Computed values

## 4H-silicon carbide, O–B defect pair (O_C–B_C), 4H polytype, charge 0, spin 1/2, on the hexagonal site of C and the quasi-cubic site of C, about Cs symmetry, nucleus: Si with 4 C at 1.86 to 1.89 Å, 2.9 Å from the atom with the most spin, mean of 2 alike
PBEsol on HSE06 geometries results
remark: the isotropic part lacks core polarization
isotropic hyperfine constant a(²⁹Si): -39.6 MHz
anisotropic HF interaction constant b for ²⁹Si (defined by A∥ = a + 2b): -1.56 MHz

## β-Si3N4 (P63/m), interstitial Fe, charge +2, spin 2, about Ci symmetry, nucleus: Si with 4 N at 1.72 to 1.78 Å, 3.47 Å from the atom with the most spin, mean of 2 alike, the 3rd highest in isotropic coupling's size of 3 such
HSE results
remark: the isotropic part lacks core polarization
isotropic hyperfine constant a(²⁹Si): -0.12 MHz
anisotropic HF interaction constant b for ²⁹Si (defined by A∥ = a + 2b): -0.35 MHz

## diamond cubic silicon (Fd3̄m, cubic), O–vacancy defect pair (Oᵢ–V_Si), charge -1, spin 1/2, about C2v symmetry, nucleus: Si with 4 Si at 2.36 to 2.37 Å, 3.97 Å from the atom with the most spin, mean of 2 alike
HSE results
remark: rough, as it's sensitive to the k-mesh; the isotropic part lacks core polarization
isotropic hyperfine constant a(²⁹Si): -20.6 MHz
anisotropic HF interaction constant b for ²⁹Si (defined by A∥ = a + 2b): -3.10 MHz